DFT results

Calculations on V4O7 (space group P-1) with DFT-HSE06 yield a largest atomic moment of 1.48 μB, a magnetisation of 0.00 T and a lead of parallel spins over the best other order of -3 meV per magnetic atom.